Simulation summary

Compound  Case  Method  Remark  Result
bare Al(111)  ordered monolayer of the sulfonic acid C4H10O3S (R-SO3H → RSO3* + ½ H2, R = butyl), 4.84 molecules per nm², 1 per cell  r2SCAN+rVV10 on rev-vdW-DF2 geometries  not checked against measurements; a thicker slab binds a little more weakly  reaction energy per molecule (from the uncoated surface and the gas, negative if favourable) -2.30 eV
pristine GaN(10-10)  ordered monolayer of the phosphonic acid C11H25O4P (R-PO(OH)2 → RPO3H* + H*, R = 11-hydroxyundecyl, H* on a surface anion), 3.04 × 10¹⁴ molecules/cm², 1 per cell  r2SCAN+rVV10 on rev-vdW-DF2 geometries  not checked against measurements; protons moved, so the layer isn't quite the equation's product  reaction energy per molecule (from the uncoated surface and the gas, negative if favourable) -6.47 eV
pristine RuAl(110)  ordered monolayer of the phosphonic acid C10H6F17O3P (R-PO(OH)2 → RPO3H* + ½ H2, R = 1H,1H,2H,2H-perfluorodecyl), 2.28 × 10¹⁴ molecules/cm², 2 per cell  r2SCAN+rVV10 on rev-vdW-DF2 geometries  not checked against measurements; r2SCAN+rVV10's magnetism here may be an artefact  reaction energy per molecule (from the uncoated surface and the gas, negative if favourable) -2.59 eV; work function of the uncoated surface 4.82 eV
bare anatase TiO2(101)  ordered monolayer of the thiol C7H8S (R-SH → RS* + H*, R = benzyl, H* on a surface anion), 2.58 molecules per nm², 1 per cell  r2SCAN+rVV10 on rev-vdW-DF2 geometries  not checked against measurements; protons moved, so the layer isn't quite the equation's product  reaction energy per molecule (from the uncoated surface and the gas, negative if favourable) -1.30 eV
pristine (111) facet of Rh  ordered monolayer of the alcohol C8H18O (R-OH → RO* + ½ H2, R = octyl), 5.36 × 10¹⁴ molecules/cm², 1 per cell  BEEF-vdW on rev-vdW-DF2 geometries  not checked against measurements  reaction energy per molecule (from the uncoated surface and the gas, negative if favourable) -0.40 eV; work function of the uncoated surface 5.36 eV
bare w-ZnO(10-10)  ordered monolayer of the thiol C11H22S (R-SH → RS* + H*, R = undec-10-enyl, H* on a surface anion), 2.98 × 10¹⁴ molecules/cm², 1 per cell  optB88-vdW on rev-vdW-DF2 geometries  not checked against measurements  reaction energy per molecule (from the uncoated surface and the gas, negative if favourable) -3.10 eV
pristine (111) facet of Pt  ordered monolayer of the thiol C11H24OS (R-SH → RS* + ½ H2, R = 11-hydroxyundecyl), 3.75 × 10¹⁴ molecules/cm², 1 per cell  BEEF-vdW on rev-vdW-DF2 geometries  not checked against measurements  reaction energy per molecule (from the uncoated surface and the gas, negative if favourable) -1.93 eV; work function of the uncoated surface 5.91 eV
pristine (0001) facet of Ru  ordered monolayer of the carboxylic acid C7HF5O2 (R-COOH → RCOO* + ½ H2, R = pentafluorophenyl), 3.97 × 10¹⁴ molecules/cm², 2 per cell  rev-vdW-DF2  not checked against measurements  reaction energy per molecule (from the uncoated surface and the gas, negative if favourable) -1.87 eV; reaction energy per area (from the uncoated surface and the gas, negative if favourable) -7.4 eV/nm²; work function of the uncoated surface 5.35 eV